Q: What does PET-OMat-S (machine-learned potential) give for the (010) surface of ScVB2 (space group P21/m) (9.2 Å film)?
A: The surface energy is 2.49 J/m².

Q: What does PBEsol give for the (11-20) surface of yttrium scandate (YScO3) (space group P3m1) (d_slab = 7.1 Å) (remark: doubtful: it includes the strain energy of another functional's geometry)?
A: The surface energy is 1.34 J/m².

Task: estimate the PBE result for the (1 0 0) surface of Hf3Ge2 (space group P4/mbm) (d_slab = 7.1 Å) (remark: doubtful: it includes the strain energy of another functional's geometry).
Answer: surface energy 2.16 J/m²

Q: What does SevenNet-l3i5 (machine-learned potential) give for the (001) surface of V4GaS8 (space group F-43m) (14.6 Å film)?
A: The surface energy is 0.28 J/m².

Q: What does optB88-vdW give for the (010) surface of Sn2STe (space group Cm) (8.5 Å film) (remark: doubtful: it includes the strain energy of another functional's geometry)?
A: The surface energy is 0.35 J/m².

Q: What does SevenNet-0 (machine-learned potential) give for the (110) surface of AlSb (space group F-43m) (13.1 Å film)?
A: The surface energy is 0.46 J/m².

Task: estimate the PBE result for the (1 0 0) surface of ordered Ga0.2Al0.8As (space group I-4) (d_slab = 13.5 Å) (remark: doubtful: it includes the strain energy of another functional's geometry).
Answer: surface energy 1.18 J/m²

Q: What does RPBE give for the (11-20) surface of Zn4S3Te (space group P3m1) (9.8 Å film) (remark: doubtful: it includes the strain energy of another functional's geometry)?
A: The surface energy is 0.17 J/m².

Q: What does r2SCAN give for the (0 1 0) surface of Ta3CN2 (space group Amm2) (d_slab = 13.8 Å) (remark: doubtful: it includes the strain energy of another functional's geometry)?
A: The surface energy is 3.27 J/m².

Task: estimate the LDA result for the (001) surface of Fe (space group Fm-3m) (18.7 Å film) (remark: doubtful).
Answer: surface energy 4.16 J/m²
As measured, Fe (bcc, Im-3m) has a mean surface energy of 2.1 J/m².

Q: What does PBE give for the (0 0 1) surface of B1 hafnium mononitride (d_slab = 4.5 Å)?
A: The surface energy is 1.46 J/m².

Q: What does PET-OMat-S+D3(BJ) (machine-learned potential) give for the (11-20) surface of GaAlAs2 (space group P3m1) (8.0 Å film)?
A: The surface energy is 0.81 J/m².

Task: estimate the PBE result for the (11-20) surface of CuMn (space group R-3m) (d_slab = 5.1 Å) (remark: not the ground state).
Answer: surface energy 1.53 J/m²

Task: estimate the PBE result for the (0 0 1) surface of B1 cesium chloride (d_slab = 3.4 Å) (remark: doubtful: it includes the strain energy of another functional's geometry).
Answer: surface energy 0.09 J/m²

Task: estimate the PBE result for the (0 0 1) surface of indium monotelluride (InTe) (space group Fm-3m) (d_slab = 12.6 Å).
Answer: surface energy 0.15 J/m²

Task: estimate the PBEsol+D3(BJ) result for the (0 1 0) surface of Zn4Mg2S3Te3 (space group Cm) (d_slab = 6.2 Å) (remark: doubtful: it includes the strain energy of another functional's geometry).
Answer: surface energy 0.55 J/m²